Simulation summary

We ran r2SCAN on monoclinic Hg1 Mg1 Pb2 Te4 (No. 10) and found that its G_Hill is 15.70 GPa, its polycrystalline Young's modulus (Hill) is 42.23 GPa, its isotropic Poisson ratio (VRH) is 0.345, its longitudinal wave velocity of the polycrystalline aggregate is 2.939 km s⁻¹, its transverse wave speed cT in a polycrystalline solid is 1.431 km s⁻¹ and its θD from elastic constants is 152.2 K.
We ran MACE-MPA-0 (machine-learned potential) on trigonal C1 N4 Zr2 (No. 164) and found that its G_Hill is 39.20 GPa, its polycrystalline Young's modulus (Hill) is 106.6 GPa, its c11 is 196.4 GPa, its c12 is 115.3 GPa, its c13 is 83.12 GPa and its c33 is 187.1 GPa.